{"compound": "Li2MnV3O8", "space_group": "R3m", "system": "-1.5% uniaxial strain along [0001]", "method": "GGA-PBE", "mean transverse strain ε_trans [%]": 0.344}
{"compound": "Ni8GeSi7", "space_group": "Pm", "system": "+1.5% uniaxial strain along [100]", "method": "GGA-PBE", "mean transverse strain ε_trans [%]": -0.562}